DFT results

formula	space group	case	theory	result
Ti4Ni3PtGe4	P-43m, no. 215	-	HISS	bulk elastic modulus 176 GPa
zinc aluminum selenide (ZnAl2Se4)	I-42m, no. 121	(1 0 1) face, 14.6 Å thick layer	vdW-DF2	E_vac − E_VBM 6.2 eV
RuRhPt2Al4	P4mm, no. 99	Mn_Ru, substituted fraction x = 1/4	BEEF-vdW	electronic DOS in a window of about ±0.4 eV centered on the Fermi energy 0.390 states/eV per atom; degree of spin polarisation around EF -18.54 %; net spin magnetization integrated over the cell 1.288 μB; maximum local spin moment 1.612 μB
Ca3Co4Ga2	C2/m, no. 12	-	r2SCAN meta-GGA	shortest interatomic contact 2.362 Å